Calculated properties

Task: estimate the HSE06 result for AlW5 (C2/m).
Answer: lowest zone-center optical phonon frequency (negative if imaginary) 125.6 cm⁻¹

Q: What does r²SCAN give for Cr2TiW2N5 (P3m1) (P3m1 order with 10% unlike pairs)?
A: The magnetization M is 0.2 μB per atom.

Q: What does mBEEF give for MgYPd4SnPb (C2/m) (under 20 GPa)?
A: The average DOS within approximately ±0.4 eV of the Fermi level is 0.372 states/eV per atom.

Q: What does PBEsol give for AgAlSe2 (Amm2)?
A: The average DOS within approximately ±0.4 eV of the Fermi level is 0.176 states/eV per atom.